Simulation summary

rev-vdW-DF2 gives HCl adsorbed on the Al/Sc-terminated Al3Sc(111) surface (remark: some starts fell apart, so it may be short-lived) a shortest bond from adsorbate Cl to surface Sc of 2.83 Å and a Cl-H bond length within the adsorbate of 1.30 Å.
rev-vdW-DF2 predicts that SiCl3N(CH3)2 on a ScSi(010) surface terminated by both Sc and Si atoms (indexed with c < a < b) (remark: some starts fell apart, so it may be short-lived) has a shortest bond from adsorbate Cl to surface Sc of 2.73 Å, a C-N bond length within the adsorbate of 1.46 Å, a N-Si bond length within the adsorbate of 1.70 Å and a longest Si-Cl bond length within the adsorbate of 2.12 Å.